Computed values

Within HSEsol, ZrHfSi$_2$O$_8$ [I$\bar{4}$m2] is found to have a theoretical largest spacing between adjacent energy levels near the Fermi level of 6.411 eV and a theoretical highest occupied to lowest unoccupied eigenvalue gap of 6.411 eV.